Crystal, Space group, Case, Functional, Remark, Result
Sn₂Na₃ClF₆, "R3̄c, rhombohedral", "tin antisite on the sodium site (Sn_Na), 6b (0 0 0), allowed μi giving the lowest defect E_form", r2SCAN with HSE06 band edges, further charges may be stable, energy of formation for net charge +1 with the electron chemical potential at the VBM -0.94 eV
SbO₅As, "P2₁2₁2₁, orthorhombic", "antimony self-interstitial (Sbᵢ), at the defect's most favorable μ limit", r2SCAN with HSE06 band edges, further charges may be stable, energy of formation for net charge +3 with the electron chemical potential at the VBM -5.04 eV; energy of formation for net charge +2 with the electron chemical potential at the VBM -2.15 eV; energy of formation for net charge +1 with the electron chemical potential at the VBM -0.18 eV